compound, case, theory, "Al–I distance in the transition state, breaking bond [Å]", modulus of the imaginary harmonic frequency of the transition structure on a rigid slab [cm-1], net charge on the adsorbate at the saddle point (Bader partitioning) [e], ZPVE correction to the forward barrier height [eV]
elementary reaction *Al(acac)I2 → *Al(acac)I + *I over Al/Ni-terminated NiAl(110), acac: acetylacetonate, rev-vdW-DF2, 2.68, 35, -1.39, -0.01
"loss of one I atom from adsorbed AlHI2 to the Mo(110) surface, leaving AlHI* and I*", -, rev-vdW-DF2, 3.77, 44, -0.42, -0.01
AlCl2I(ads) → AlCl2(ads) + I(ads) on IrAl(110) with mixed Al/Ir termination, -, rev-vdW-DF2, 3.17, 1, 0.28, 0.00